Calculated properties

We ran r2SCAN+rVV10 on the reaction NH2N(CH3)2(g) → NH2* + N(CH3)2* (dissociative adsorption; NH2 goes to the N rest atom and N(CH3)2 to the Al adatom) at an adatom and the nearest rest atom (bare Al and bare N) on clean AlN(000-1)-2×2 with Al adatoms (1.00 nm² cell) (remark: a state may be no true minimum) and found that its zero-point correction to the reaction energy (from the separated reactants to the product) is -0.02 eV.